{"formula": "LiGeS2", "sg": "P-1, triclinic", "xc": "HSE06", "calculated band gap [eV]": 3.02}
{"formula": "Th3YCa2Sb6", "sg": "C2/c, monoclinic", "xc": "r2SCAN", "magnetic moment [μB/atom]": 0.00}
{"formula": "CsBa3(CN2)(N3)F4", "sg": "Cmme", "xc": "r2SCAN+rVV10", "bulk modulus [GPa]": 46}
{"formula": "MnBe2P2", "sg": "P-4m2", "xc": "r2SCAN", "density [g/cm³]": 2.95, "energy above competing phases [meV/atom]": 16, "cohesive energy [eV/atom]": 3.91}
{"formula": "WIr3", "sg": "Pmmn", "xc": "r2SCAN", "magnetic moment [μB/atom]": 0.00}
{"formula": "Ta2Hf3Si3N(21-30) surface", "sg": "P63/mcm, hexagonal", "xc": "r2SCAN", "surface energy [J/m2]": 2.43}
{"formula": "Ti4F15(102) surface", "sg": "P21, monoclinic", "xc": "r2SCAN+U+rVV10", "remark": "perhaps lowered by a distortion", "surface energy [J/m2]": 0.25}
{"formula": "CdLiNaSiTe4(110) surface", "sg": "I-4, tetragonal", "xc": "r2SCAN+rVV10", "surface energy [J/m2]": 0.46}
{"formula": "ThYTlTe4", "sg": "P2/m, monoclinic", "xc": "r2SCAN+rVV10", "magnetic moment [μB/atom]": 0.00}
{"formula": "AlRuLu2", "sg": "Fm-3m, cubic", "xc": "r2SCAN", "shear modulus [GPa]": 43, "Young's modulus [GPa]": 113}
{"formula": "MgRb2H4", "sg": "Pnma, orthorhombic", "xc": "r2SCAN", "density [g/cm³]": 2.31, "energy above competing phases [meV/atom]": 27, "cohesive energy [eV/atom]": 2.09}
{"formula": "Ca2CsCl5(001) surface", "sg": "P-1, triclinic", "xc": "r2SCAN+rVV10", "surface energy [J/m2]": 0.16}